DFT results

r²SCAN with HSE06 band edges gives the AlGaN2(000-1)/YNi3 interface (remark: this method failed its lab check) an electron barrier of 2.53 eV and a hole barrier of 1.65 eV.